Calculated properties

- 4H-silicon carbide, fluorine at an interstitial site complexed with a silicon monovacancy (F_i–V_Si), 4H polytype, charge -2, spin 1/2, on the quasi-cubic site of Si, about Cs symmetry, nucleus: C with 4 Si at 1.86 to 1.90 Å, 2.86 Å from the atom with the most spin, mean of 2 alike: PBEsol on HSE06 geometries isotropic ¹³C hyperfine coupling constant 12.0 MHz, b(¹³C) (where A∥ = a + 2b) 3.82 MHz, Voronoi atomic spin population ρ 0.035 electrons
- C (carbon) in Fd-3m, substitutional fluorine impurity (F_C), charge 0, spin 3/2, about C3v symmetry, nucleus: C with 3 C at 1.47 to 1.48 Å, with the most spin, mean of 3 alike: PBEsol on HSE06 geometries (remark: a state with opposed spins is lower; not HSE06's ground state) isotropic ¹³C hyperfine coupling constant 40.1 MHz, b(¹³C) (where A∥ = a + 2b) 25.6 MHz, Voronoi atomic spin population ρ 0.644 electrons
- diamond cubic silicon, carbon at an interstitial site complexed with a substitutional carbon impurity (C_i–C_Si), charge 0, spin 1, about D2d symmetry, nucleus: C with 1 C at 1.42 Å and 2 Si at 1.90 Å, part of the defect and with the most spin, mean of 2 alike: PBEsol on HSE06 geometries isotropic ¹³C hyperfine coupling constant 13.7 MHz, b(¹³C) (where A∥ = a + 2b) 19.6 MHz, Voronoi atomic spin population ρ 0.470 electrons
- β-silicon nitride, substitutional carbon on the silicon site (C_Si), charge -3, spin 1/2, about C1 symmetry, nucleus: C with 2 N at 1.45 Å and 1 Si at 1.94 Å, part of the defect and with the most spin: r²SCAN on HSE06 geometries (remark: this charge is never the stable one; in a test radical the isotropic part was over 25% off the all-electron value) isotropic ¹³C hyperfine coupling constant 262 MHz, b(¹³C) (where A∥ = a + 2b) 78.6 MHz